Computed values

Formula, Space group, System, Method, Remark, Result
monoclinic CuAuPd3 (001), "C2/c, no. 15", 8.9 Å thick film, MS-PBEl, -, mean density of states in a window of roughly ±0.2 eV centred on EF 1.156 states/eV per atom
Zr2CS MAX phase, P63/mmc, "(11-20) surface, 6.8 Å film", r²SCAN, -, mean density of states in a window of roughly ±0.2 eV centred on EF 0.534 states/eV per atom
CuNiLaSi2, -, "(100) thin film, ~8 Å thick, indexed on the ordered crystal's axes, outermost Cu replaced by Au", HISS+SOC, -, mean density of states in a window of roughly ±0.2 eV centred on EF 0.393 states/eV per atom
AmCl3, P63/m, "(0001) surface, 4.1 Å film", PBEsol, doubtful, mean density of states in a window of roughly ±0.2 eV centred on EF 1.238 states/eV per atom; spin polarization P close to the Fermi level 100 %